Calculated properties

With PBEsol, we obtain for the (01-18) surface plane of Zr5CN4 (space group R-3m) a work function of 3.63 eV.
With r²SCAN, we obtain for the (0001) surface plane of YGaTe (space group P-3m1) a work function of 5.70 eV.
Experiment gives Hg (solid, R-3m) a work function of 4.49 eV (83 to 234 K, photoelectric threshold). With r2SCAN+rVV10, we obtain for the (1 1 1) surface plane of elemental mercury (space group Fm-3m) a work function of 4.61 eV.
Calculations on the (1 1 2) surface plane of dicobalt boride (space group I4/mcm) with r²SCAN yield a work function of 4.46 eV.
Calculations on the (10-11) surface plane of TlBi2 (space group P6/mmm) with r2SCAN+rVV10 yield a work function of 3.92 eV.
With r²SCAN, we obtain for the (4 0 -3) surface plane of Ti9N7 (space group C2/m) a work function of 3.07 eV.
With r²SCAN, we obtain for the (0001) surface plane of ScGa3 (space group P6_3/mmc) a work function of 4.38 eV.
Calculations on the (6 0 -1) surface plane of NiNbO4 (space group C2/m) with r²SCAN yield a work function of 7.05 eV.
Calculations on the (21-32) surface of LaNi2Rh3 (space group P6/mmm) (no spin) with r²SCAN yield a work function of 3.98 eV.
With r2SCAN+rVV10, we obtain for the (0001) surface plane of ScAlSiTe (space group P-3m1) a work function of 5.47 eV.
With r²SCAN, we obtain for the (0 1 0) surface plane of Ti7Tl2Ga2B8 (space group Pmn2_1) a work function of 4.43 eV.
With r²SCAN, we obtain for the (1 1 0) surface plane of Ti13Pt19N6 (space group Pm-3m) a work function of 4.46 eV.